First-principles data

Compound & Symmetry & System & Method & Remark & Result \\
\hline
theta-aluminium oxide & - & Mg_{Al} center, charge +1, spin 1, on the Al site with 6 O at a mean 1.93 Å, about Cs symmetry, nucleus: O with 2 Al at 1.73 Å and 1 Mg at 1.94 Å, 2.82 Å from the atom with the most spin & PBEsol on HSE06 geometries & - & isotropic ¹⁷O hyperfine coupling a -3.52 MHz; axial ¹⁷O hyperfine coupling b (A∥ = a + 2b) -6.16 MHz; quadrupole coupling eQVzz/h of ¹⁷O 1.99 MHz; net spin on the atom (in its Voronoi cell) 0.089 electrons \\
cubic Ag (metallic silver) & Fm-3m & Au replacing Ag at the coherent twin interface with (111) twin plane, referenced to the corresponding site in the bulk crystal & RPBE on rescaled r2SCAN geometries (VASP) & not checked against measurements & site energy (0.0 Å from the fault's middle, in hexagonal stacking) 0.002 eV; site energy (2.4 Å from the fault's middle, in cubic stacking) 0.001 eV \\
gaseous Ni(allyl)(hfac)⁺ & - & doublet, rearranged, cation of: (allyl)(hexafluoroacetylacetonato)nickel & ωB97X-D3(BJ) & - & shortest Ni-C distance 2.078 Å; shortest Ni-O distance 1.936 Å \\
perovskite-phase SrTiO3 with Ca occupying 4 of the Sr sites and Hf occupying 4 of the Ti sites in 8 formula units & - & one special quasirandom structure, stress-free, space group P1, pseudo-cubic axes ordered a ≤ b ≤ c & r2SCAN+rVV10 & not checked against measurements; the perovskite cell's tilts and polarity may come from its cation order; omits the quantum motion that keeps real SrTiO3 non-polar; includes local shifts around the defects & mean polar displacement of Ti along a 0.020 Å; mean polar displacement of Ti along b 0.083 Å; mean polar displacement of Ti along c 0.038 Å \\